The band of the O-H stretch of hydrogen-bonded OH bonded to Si (the highest in wavenumber of 3 such; one mode per cell) at the reacting site after the step O-SiMe3* + Sn(NMe2)4 → O-Sn(NMe2)3* + SiMe3(NMe2) (earlier: SiMe3(NMe2) binds at O-H and loses NMe2 as HNMe2) on Q³ α-cristobalite SiO2(101) surface (4.9 SiOH nm⁻²) (1.6 nm² supercell) was studied in PBEsol (remark: not checked against measurements; the product may have lower forms; rough, from few k-points), where its sum of the two in-plane components of the infrared intensity per cell equals 930 km/mol.